Simulation summary

Calculations on P-site Bi at the 30° In-core Shockley partial in InP (space group F-43m) (Burgers vector 1/6⟨112⟩, line along ⟨110⟩, glide plane (111), core structure: glide set, with its core atoms paired along the line, one defect per 16.7 Å of line) with r2SCAN yield a nearest-neighbor distance of Bi at the dislocation core, charge state 0 of 2.80 Å, a Loewdin partial charge of the bismuth atom at the dislocation core, for overall defect charge 0 of -0.05 e, a core-centre distance of the minimum-energy site, charge 0 of 3.6 Å and a Voronoi excess volume, before segregation, of its most favourable core site at charge 0 of 3.9 %.